DFT results

In7AsSb6 (R3m), neutral In vacancy (site 7 of 7), 42-atom cell, from the pure elements
functional: DFT-r2SCAN
formation energy: 3.0 eV

HfZr2Cu (P4/mmm)
functional: r2SCAN+D3(BJ)-ATM
density of states within about 0.4 eV of the Fermi level: 0.833 states/eV per atom

In6AlP7 (R3m), lead incorporated on the indium sublattice (Pb_{In}) (site 2 of 6), 1 in 18
functional: DFT-r2SCAN
remark: doubtful
net spin moment of the cell: 0.250 μB
largest spin moment on one atom: 0.038 μB

LiFePb2O6, film, in (010) orientation,, about 8 Å thick (on the ordered crystal's own axes), with Hf for the outermost Pb
functional: BEEF-vdW
magnetic moment: 0.3 μB per atom